glassy Si₂₇.₈Sr₈.₃O₆₃.₉ by r2SCAN+rVV10 (remark: a learned potential made the glass; the cells have voids) => average BEC of O -1.68 e, average BEC of Si 3.14 e, average BEC of Sr 2.41 e
glassy Ti₂₀.₇Ge₉Zr₃.₇O₆₆.₇ by r2SCAN+rVV10 (remark: a learned potential made the glass) => average BEC of Ge 4.17 e, average BEC of O -2.42 e, average BEC of Ti 5.04 e, average BEC of Zr 5.42 e
glassy germanium-tellurium-selenium (26 at.% Ge, 5 at.% Te and 69 at.% Se) by r2SCAN+rVV10 (remark: a learned potential made the glass) => average BEC of Ge 2.34 e, average BEC of Se -0.93 e, average BEC of Te 0.69 e
amorphous Si79Al21 oxynitride with 13% N by r2SCAN+rVV10 (remark: a learned potential made the glass; the cells have voids) => average BEC of Al 2.70 e, average BEC of N -2.01 e, average BEC of O -1.70 e, average BEC of Si 3.21 e
glassy In₁₇.₃Ge₉.₈W₆.₈O₆₆ by r2SCAN+rVV10 (remark: a learned potential made the glass) => average BEC of Ge 3.56 e, average BEC of In 3.52 e, average BEC of O -2.01 e, average BEC of W 5.40 e
amorphous Si65Ca24Al11 oxynitride with 37% N by r2SCAN+rVV10 (remark: a learned potential made the glass) => average BEC of Al 2.78 e, average BEC of Ca 2.42 e, average BEC of N -2.22 e, average BEC of O -1.91 e, average BEC of Si 3.13 e
glassy Ta₁₄Te₁₇.₁O₆₉ by r2SCAN+rVV10 (remark: a learned potential made the glass) => average BEC of O -2.35 e, average BEC of Ta 6.43 e, average BEC of Te 4.32 e
glassy Si₂₃.₂Y₁₅.₂Ca₃.₈O₂₇.₁N₃₀.₆ by r2SCAN+rVV10 (remark: a learned potential made the glass) => average BEC of Ca 2.46 e, average BEC of N -2.52 e, average BEC of O -2.18 e, average BEC of Si 3.08 e, average BEC of Y 3.62 e
glassy In₂₃Zn₂₁.₂O₅₅.₈ by r2SCAN+rVV10 (remark: a learned potential made the glass) => average BEC of In 3.21 e, average BEC of O -2.14 e, average BEC of Zn 2.12 e
glassy Si₂₃.₁La₆.₉Zr₄.₅O₆₅.₅ by r2SCAN+rVV10 (remark: a learned potential made the glass) => average BEC of La 3.94 e, average BEC of O -1.91 e, average BEC of Si 3.34 e, average BEC of Zr 4.55 e
glassy germanium-arsenic-selenium (20 at.% Ge, 26 at.% As and 54 at.% Se) by r2SCAN+rVV10 (remark: a learned potential made the glass) => average BEC of As 0.87 e, average BEC of Ge 2.26 e, average BEC of Se -1.26 e
a-Si0.72B0.28O0.726N0.756 by r2SCAN+rVV10 (remark: a learned potential made the glass) => average BEC of B 2.14 e, average BEC of N -2.13 e, average BEC of O -1.83 e, average BEC of Si 3.28 e
amorphous Si40Al31Hf29 oxide by r2SCAN+rVV10 (remark: a learned potential made the glass) => average BEC of Al 2.84 e, average BEC of Hf 4.50 e, average BEC of O -1.90 e, average BEC of Si 3.34 e
glassy In₁₈.₆Si₉.₅Sn₈.₄O₆₃.₆ by r2SCAN+rVV10 (remark: a learned potential made the glass) => average BEC of In 3.28 e, average BEC of O -1.97 e, average BEC of Si 3.29 e, average BEC of Sn 3.96 e
amorphous Al51B49 oxide by r2SCAN+rVV10 (remark: a learned potential made the glass) => average BEC of Al 2.79 e, average BEC of B 2.20 e, average BEC of O -1.67 e
glassy Si₃₆.₁La₄.₅O₂₀.₈N₃₈.₇ by r2SCAN+rVV10 (remark: a learned potential made the glass) => average BEC of La 4.03 e, average BEC of N -2.38 e, average BEC of O -2.04 e, average BEC of Si 3.23 e